First-principles data

According to DFT (r2SCAN), HfZrTiNi4AsP3 (Pm) has an atomic volume of 14.3 Å^3/atom.

At the DFT (LDA) level, CaLi2Br4 (110) (C2/m) (film 8.1 angstroms in thickness) shows a CBM depth below vacuum of 2.93 eV.

At the mBEEF level, B substituting for C in Yb2CN2O2 (P-3m1) (1 in 4) shows a density of states within about 0.4 eV of the Fermi energy of 0.290 states/eV per atom.

At the DFT (PBEsol) level, Cu2RhNiCa6 (Pm) shows a density of states within about 0.4 eV of the Fermi energy of 0.484 states/eV per atom and an energy relative to the composition-weighted average of Ca3RhCu and Ca3NiCu in their P21/m forms of 1.691 meV atom⁻¹.

At the DFT (PBEsol) level, GaZn3Ca (I4mm) shows a density of states within about 0.2 eV of the Fermi energy of 0.407 states/eV per atom.

According to DFT (PBEsol), Ca4SiGeO8 (Cmmm) has an electron effective mass of 0.47 m0.

According to DFT (PBEsol), a (010) surface slab of gallium (Ga) (around 12 angstroms thick, outermost gallium swapped out for aluminum) has a work function Φ of 4.32 eV.

According to LAK, a neutral Al-on-Pt antisite in RhPtAl2 (Cmmm) (32-atom cell, from the pure elements) (remark: doubtful: it includes the strain energy of another functional's geometry) has a defect formation energy of 1.99 eV.

According to hybrid DFT (HSE06), substitutional Ti on the Si site (Ti_Si) in copper zinc silicon sulfide (Cu2ZnSiS4) (Pmn21) (site fraction 1/4) has an energy of substitution of -1.51 eV.

At the DFT (r2SCAN) level, ReSrSi (P4/nmm) shows a density of states within about 0.4 eV of the Fermi energy of 0.754 states/eV per atom.

At the DFT (r2SCAN) level, SnZnCa (001) (Pnma) (film 15.9 angstroms in thickness) (remark: doubtful) shows a work function Φ of 2.46 eV.

At the hybrid DFT (HSE06) level, a (10-10) surface slab of AlYMg (around 9 angstroms thick, outermost yttrium swapped out for lutetium) shows a work function Φ of 3.81 eV.